Q: What does PET-OMAD-S (machine-learned potential) give for Ba3S2Te (space group P-3m1) (on the lattice of Pb3S2Te) (remark: without LO-TO splitting)?
A: The maximum zone-center phonon frequency (no LO-TO splitting) is 271 cm-1.